Computed values

Cd4Zn3S5Te2 (space group R3m), biaxially strained by +1% in the (0001) plane, cell otherwise fixed
functional: r2SCAN meta-GGA
remark: without LO-TO splitting
top zone-centre optical mode: 321 cm-1